DFT results

Q: What does DD-PBE0 on HSE06 geometries give for In_Si in diamond cubic Si (charge 0, spin 1/2, about Cs symmetry, nucleus: In with 4 Si at 2.52 to 2.60 Å, part of the defect, 2.6 Å from the atom with the most spin) (remark: the cell is far too small for this state)?
A: The net spin on the atom (in its Voronoi cell) is 0.056 electrons.

Q: What does PBEsol on HSE06 geometries give for Ni_i in 4H-CSi (P63mc, #186) (4H polytype, charge +2, spin 1, about C3v symmetry, nucleus: Ni with 6 C at 2.08 to 2.26 Å and 6 Si at 2.15 to 2.56 Å, part of the defect and with the most spin)?
A: The net spin on the atom (in its Voronoi cell) is 0.992 electrons.

Q: What does r2SCAN on HSE06 geometries give for a nearest-neighbor H_i–H_i pair in m-HfO2 (charge +1, spin 1/2, about C1 symmetry, nucleus: Hf with 7 O at 2.05 to 2.26 Å, 5.64 Å from the atom with the most spin) (remark: this charge is never the stable one)?
A: The net spin on the atom (in its Voronoi cell) is 0.011 electrons.